First-principles data

Calculations on Ba11InAs9 [Iba2] with r2SCAN+rVV10 shifted to the HSE06 gap yield a refractive index along the a axis at 589 nm of 4.09, a b-axis refractive index at 589 nm of 4.02 and a refractive index n in the crystallographic c direction at λ = 589 nm of 3.65.

With r2SCAN+U shifted to the HSE06 gap, we obtain for Ca4Mn3O10 [Pbca] a refractive index along the a axis at 589 nm of 2.66, a b-axis refractive index at 589 nm of 2.65 and a refractive index n in the crystallographic c direction at λ = 589 nm of 2.57.

With r2SCAN shifted to the HSE06 gap, we obtain for CuAl3As2Se2 [P-4m2] a refractive index perpendicular to the c axis at 589 nm of 2.90 and a refractive index n in the crystallographic c direction at λ = 589 nm of 2.92.

Calculations on Na3Pr(BO3)2 [P21/c] with r2SCAN shifted to the HSE06 gap yield a refractive index at 589 nm at 61° to the c axis of 1.65, a b-axis refractive index at 589 nm of 1.67 and an index of refraction at 589 nm along a principal axis tilted 29° from a of 1.67.

With r2SCAN shifted to the HSE06 gap, we obtain for Ba2(BO3)Br [P-3m1] a refractive index perpendicular to the c axis at 589 nm of 1.78 and a refractive index n in the crystallographic c direction at λ = 589 nm of 1.75.

With r2SCAN shifted to the HSE06 gap, we obtain for argyrodite-type Ag7TaS6 [Pc] an index of refraction at 589 nm along a principal axis tilted 12° from a of 3.03, a b-axis refractive index at 589 nm of 3.14 and a refractive index at 589 nm at 25° to the c axis of 3.19.

With r2SCAN shifted to the HSE06 gap, we obtain for Na3InCr2S6 [C2/m] a refractive index at 589 nm normal to the ab plane of 2.48, a b-axis refractive index at 589 nm of 2.78 and a refractive index along the a axis at 589 nm of 2.79.

With r2SCAN shifted to the HSE06 gap, we obtain for CsMg3ZnP3 [Pmm2] a refractive index along the a axis at 589 nm of 3.01, a b-axis refractive index at 589 nm of 2.88 and a refractive index n in the crystallographic c direction at λ = 589 nm of 2.87.

Calculations on Ca4BiPO [I4mm] with r2SCAN shifted to the HSE06 gap yield a refractive index perpendicular to the c axis at 589 nm of 3.24 and a refractive index n in the crystallographic c direction at λ = 589 nm of 3.00.

Calculations on CaBi2O4 [C2/c] with r2SCAN shifted to the HSE06 gap yield a refractive index at 589 nm at 4° to the c axis of 2.18, a b-axis refractive index at 589 nm of 2.19 and a 589 nm index of refraction with vibration direction approximately normal to (100) of 2.26.

With r2SCAN shifted to the HSE06 gap, we obtain for AgTeO3 [P21/c] an index of refraction at 589 nm along a principal axis tilted 53° from a of 2.16, a refractive index at 589 nm at 24° to the c axis of 2.27 and a b-axis refractive index at 589 nm of 2.36.

Calculations on PmScNpO6 [P-31c] with r2SCAN shifted to the HSE06 gap yield a refractive index perpendicular to the c axis at 589 nm of 2.14 and a refractive index n in the crystallographic c direction at λ = 589 nm of 1.99.

Calculations on C6H8Be2F6N4 [C2/c] with r2SCAN+rVV10 shifted to the HSE06 gap yield a b-axis refractive index at 589 nm of 1.64, an index of refraction at 589 nm along a principal axis tilted 37° from a of 1.64 and a refractive index at 589 nm at 48° to the c axis of 1.71.

Calculations on GeTe2 [I-42d] with r2SCAN shifted to the HSE06 gap + SOC yield a refractive index perpendicular to the c axis at 589 nm of 3.86 and a refractive index n in the crystallographic c direction at λ = 589 nm of 3.52.

Calculations on Tl2ErF5 [Immm] with r2SCAN shifted to the HSE06 gap yield a refractive index along the a axis at 589 nm of 1.70, a b-axis refractive index at 589 nm of 1.71 and a refractive index n in the crystallographic c direction at λ = 589 nm of 1.80.

Calculations on (CH3NH3)2NaRuBr6 [C2/m] with r2SCAN+rVV10 shifted to the HSE06 gap yield a refractive index n in the crystallographic c direction at λ = 589 nm of 1.93, a refractive index along the a axis at 589 nm of 2.12 and a b-axis refractive index at 589 nm of 2.22.